crystal & system & method & remark & result \\
\hline
gas-phase reaction GaCl2(NEt2) → GaCl(NEt2) + Cl & - & r2SCAN-D4//PBE0-D3(BJ) & not checked against measurements & reaction enthalpy for bond cleavage at 298 K 415.3 kJ mol⁻¹ \\
gas-phase reaction WF5Cl → WF4Cl + F & - & ωB97M(2)//PBE0-D3(BJ) & - & reaction enthalpy for bond cleavage at 298 K 450.4 kJ mol⁻¹ \\
gas-phase reaction BCl2(OiPr) → BCl(OiPr) + Cl & - & CCSD(T)//PBE0-D3(BJ) & not checked against measurements & reaction enthalpy for bond cleavage at 298 K 495.9 kJ mol⁻¹ \\
gas-phase reaction Ga(acac) → Ga + acac & acac: acetylacetonato & r2SCAN-D4//PBE0-D3(BJ) & not checked against measurements & reaction enthalpy for bond cleavage at 298 K 418.6 kJ mol⁻¹ \\
the gas-phase reaction InFCl2 → InCl2 + F & - & ωB97M(2)//PBE0-D3(BJ) & not checked against measurements & reaction enthalpy for bond cleavage at 298 K 439.1 kJ mol⁻¹ \\
gas-phase reaction MgI → Mg + I & - & ωB97M-V//PBE0-D3(BJ) & not checked against measurements & reaction enthalpy for bond cleavage at 298 K 161.5 kJ mol⁻¹; ΔG$_{rxn}$ at 298 K and 1 bar 139 kJ mol⁻¹; ΔG$_{rxn}$ at 500 K and 1 bar 123 kJ mol⁻¹; ΔG$_{rxn}$ at 700 K and 1 bar 107 kJ mol⁻¹ \\
gas-phase reaction MoOCl3 → MoCl3 + O & - & PBE0-D3(BJ) & not checked against measurements & reaction enthalpy for bond cleavage at 298 K 567.3 kJ mol⁻¹; entropy change of the reaction at 298 K and 1 bar 131 J/(mol K) \\
gas-phase reaction BH2Br → BHBr + H & - & CCSD(T)//PBE0-D3(BJ) & not checked against measurements & reaction enthalpy for bond cleavage at 298 K 435.0 kJ mol⁻¹ \\
the gas-phase reaction In(allyl) → In + allyl & - & ωB97M(2)//PBE0-D3(BJ) & not checked against measurements; spin-orbit coupling is treated only roughly & reaction enthalpy for bond cleavage at 298 K 188.8 kJ mol⁻¹ \\
gas-phase reaction IrCp(CO)(PF3) → IrCp(CO) + PF3 & - & ωB97M(2)//PBE0-D3(BJ) & not checked against measurements; a ground state's spin is unsure & reaction enthalpy for bond cleavage at 298 K 304.7 kJ mol⁻¹ \\
gas-phase reaction InCl2(NEt2) → InCl(NEt2) + Cl & - & CCSD(T)//PBE0-D3(BJ) & not checked against measurements & reaction enthalpy for bond cleavage at 298 K 355.3 kJ mol⁻¹ \\
gas-phase reaction Ni(PF3)4 → Ni(PF3)3 + PF3 & - & ωB97M-V//PBE0-D3(BJ) & this method missed its lab check & reaction enthalpy for bond cleavage at 298 K 139.8 kJ mol⁻¹; ΔG$_{rxn}$ at 298 K and 1 bar 74 kJ mol⁻¹; ΔG$_{rxn}$ at 500 K and 1 bar 27 kJ mol⁻¹; ΔG$_{rxn}$ at 700 K and 1 bar -19 kJ mol⁻¹ \\
gas-phase reaction MnCp(CO)2(SMe2) → MnCp(CO)2 + Me2S & - & ωB97M-V//PBE0-D3(BJ) & this method missed its lab check; unsure, as CCSD(T) disagrees; a ground state's spin is unsure & reaction enthalpy for bond cleavage at 298 K 122.7 kJ mol⁻¹; ΔG$_{rxn}$ at 298 K and 1 bar 63 kJ mol⁻¹; ΔG$_{rxn}$ at 500 K and 1 bar 22 kJ mol⁻¹; ΔG$_{rxn}$ at 700 K and 1 bar -19 kJ mol⁻¹ \\
gas-phase reaction Cu(allyl)2 → Cu(allyl) + allyl & - & PBE0-D3(BJ) & not checked against measurements & reaction enthalpy for bond cleavage at 298 K 144.2 kJ mol⁻¹; entropy change of the reaction at 298 K and 1 bar 165 J/(mol K) \\
the gas-phase reaction Ir(thd)(C2H4)2 → Ir(thd)(C2H4) + C2H4 & thd: 2,2,6,6-tetramethyl-3,5-heptanedionato & PBE0-D3(BJ) & not checked against measurements & reaction enthalpy for bond cleavage at 298 K 238.8 kJ mol⁻¹; entropy change of the reaction at 298 K and 1 bar 187 J/(mol K) \\
gas-phase reaction TiCl3(dmae) → TiCl3 + dmae & dmae: 2-dimethylaminoethoxo & ωB97M(2)//PBE0-D3(BJ) & not checked against measurements & reaction enthalpy for bond cleavage at 298 K 447.0 kJ mol⁻¹ \\
gas-phase reaction Cr(CO)5(NMe3) → Cr(CO)5 + NMe3 & - & ωB97M(2)//PBE0-D3(BJ) & this method missed its lab check & reaction enthalpy for bond cleavage at 298 K 148.4 kJ mol⁻¹ \\
gas-phase reaction HfI(NMe2)3 → HfI(NMe2)2 + NMe2 & - & CCSD(T)//PBE0-D3(BJ) & not checked against measurements & reaction enthalpy for bond cleavage at 298 K 417.3 kJ mol⁻¹ \\
gas-phase reaction Ni(thd)2 → Ni(thd) + thd & thd: 2,2,6,6-tetramethyl-3,5-heptanedionato & r2SCAN-D4//PBE0-D3(BJ) & not checked against measurements; a ground state's spin is unsure & reaction enthalpy for bond cleavage at 298 K 414.5 kJ mol⁻¹ \\
gas-phase reaction GaBr3(NH3) → GaBr3 + NH3 & - & ωB97M-V//PBE0-D3(BJ) & this method missed its lab check & reaction enthalpy for bond cleavage at 298 K 118.6 kJ mol⁻¹; ΔG$_{rxn}$ at 298 K and 1 bar 79 kJ mol⁻¹; ΔG$_{rxn}$ at 500 K and 1 bar 50 kJ mol⁻¹; ΔG$_{rxn}$ at 700 K and 1 bar 22 kJ mol⁻¹ \\
gas-phase reaction NiMe2(cod) → NiMe(cod) + Me & cod: 1,5-cyclooctadiene & ωB97M-V//PBE0-D3(BJ) & unsure, as CCSD(T) disagrees & reaction enthalpy for bond cleavage at 298 K 174.2 kJ mol⁻¹; ΔG$_{rxn}$ at 298 K and 1 bar 118 kJ mol⁻¹; ΔG$_{rxn}$ at 500 K and 1 bar 81 kJ mol⁻¹; ΔG$_{rxn}$ at 700 K and 1 bar 45 kJ mol⁻¹ \\
gas-phase reaction WCl5(NMe2) → WCl5 + NMe2 & - & PBE0-D3(BJ) & not checked against measurements; spin-orbit coupling is treated only roughly & reaction enthalpy for bond cleavage at 298 K 197.2 kJ mol⁻¹; entropy change of the reaction at 298 K and 1 bar 183 J/(mol K) \\
gas-phase reaction TaF5(NHMe2) → TaF5 + HNMe2 & - & r2SCAN-D4//PBE0-D3(BJ) & not checked against measurements & reaction enthalpy for bond cleavage at 298 K 140.5 kJ mol⁻¹ \\
gas-phase reaction SiF3(OEt) → SiF3 + OEt & - & r2SCAN-D4//PBE0-D3(BJ) & not checked against measurements & reaction enthalpy for bond cleavage at 298 K 490.1 kJ mol⁻¹ \\